{"compound": "CsSrBr3", "space_group": "Pnma", "method": "DFT (LDA)", "formation energy per atom [eV/atom]": -2.46}
{"compound": "zinc-blende MgSe", "space_group": "F-43m", "method": "r²SCAN+D3(BJ)", "formation energy per atom [eV/atom]": -1.46, "expt.": "MgSe (phase not stated): formation enthalpy -272.9 kJ/mol"}
{"compound": "Tm4Zr5Ni2P4", "space_group": "P4/mbm", "method": "DFT-PBE", "formation energy per atom [eV/atom]": -0.93}
{"compound": "MnAl2B6", "space_group": "R-3m", "method": "DFT (LDA)", "remark": "doubtful: it includes the strain energy of another functional's geometry", "formation energy per atom [eV/atom]": -0.12}
{"compound": "Nb3ZrN4", "space_group": "C2/m", "method": "PET-MAD-S 1.6 (machine-learned potential)", "formation energy per atom [eV/atom]": -1.36}
{"compound": "ZnCdBi4Se8", "space_group": "C2", "method": "DFT-PBE", "remark": "doubtful: it includes the strain energy of another functional's geometry", "formation energy per atom [eV/atom]": -0.29}
{"compound": "Ba3HfSn2S9", "space_group": "Cmmm", "method": "PET-OMat-S (machine-learned potential)", "formation energy per atom [eV/atom]": -1.23}
{"compound": "Al2Nb", "space_group": "P6/mmm", "method": "SevenNet-l3i5 (machine-learned potential)", "formation energy per atom [eV/atom]": -0.33}
{"compound": "GaBO2Te", "space_group": "Cc", "method": "DFT-PBEsol", "formation energy per atom [eV/atom]": -1.20}
{"compound": "Zn2SnSiO6", "space_group": "R3", "method": "SevenNet-l3i5 (machine-learned potential)", "formation energy per atom [eV/atom]": -1.78}
{"compound": "MgZnTe2", "space_group": "P-4m2", "method": "PBE+D3(BJ)", "formation energy per atom [eV/atom]": -0.57}
{"compound": "Cd2STe", "space_group": "R-3m", "method": "DFT-PBEsol", "formation energy per atom [eV/atom]": -0.35}
{"compound": "V6AlP", "space_group": "Pm-3", "method": "DFT (LDA)", "remark": "doubtful: it includes the strain energy of another functional's geometry", "formation energy per atom [eV/atom]": -0.39}
{"compound": "In2Ga2S3Se", "space_group": "Pm", "method": "DFT-PBE", "formation energy per atom [eV/atom]": -0.53}
{"compound": "TaSnS4", "space_group": "P-3m1", "method": "PBE+D3(BJ)", "formation energy per atom [eV/atom]": -0.79}
{"compound": "LaVSe4", "space_group": "P2/m", "method": "rVV10", "remark": "doubtful: it includes the strain energy of another functional's geometry", "formation energy per atom [eV/atom]": -0.91}
{"compound": "Ba3RuFeO6", "space_group": "R-3c", "method": "PBE+U", "formation energy per atom [eV/atom]": -2.37}
{"compound": "ScAlO3", "space_group": "I4/mcm", "method": "SCAN", "remark": "doubtful: it includes the strain energy of another functional's geometry", "formation energy per atom [eV/atom]": -3.48}
{"compound": "Hg2SnSe2Te", "space_group": "I4/mmm", "method": "DFT-PBE", "formation energy per atom [eV/atom]": -0.29}
{"compound": "AsPTe3", "space_group": "C2/m", "method": "DFT (LDA)", "remark": "doubtful: it includes the strain energy of another functional's geometry", "formation energy per atom [eV/atom]": 0.06}
{"compound": "Fe2Co3Cu3", "space_group": "P4mm", "method": "DFT-r2SCAN", "formation energy per atom [eV/atom]": 0.06}
{"compound": "zinc-blende SnC", "space_group": "F-43m", "method": "DFT-PBE", "formation energy per atom [eV/atom]": 0.74}
{"compound": "ScBSb2", "space_group": "Amm2", "method": "DFT-PBE", "remark": "doubtful: it includes the strain energy of another functional's geometry", "formation energy per atom [eV/atom]": 0.14}
{"compound": "Zr2Si3C2Ge3", "space_group": "R3m", "method": "SCAN", "remark": "doubtful: it includes the strain energy of another functional's geometry", "formation energy per atom [eV/atom]": 0.18}